Calculated properties

When the (100) surface of VO2 (space group I4/m) (10.0 Å film) is calculated with SevenNet-0 (machine-learned potential), the surface energy σ is 0.5 J m⁻².